Computed values

[LAK on r2SCAN geometries] amorphous GaZnO_x (Ga/Zn = 1/5), O atom (bonded to 3 Zn; 3.26 Å from the defect) at an O vacancy holding one H (charge +1; as H on metal; the missing O was bonded to 5 Zn; nearest metals Zn at 1.9 Å, Zn at 2.3 Å, Zn at 2.3 Å, Zn at 2.4 Å and Zn at 2.7 Å) (remark: such values missed their lab check; a learned potential made the glass): quadrupole coupling C_Q of ¹⁷O = 3.42 MHz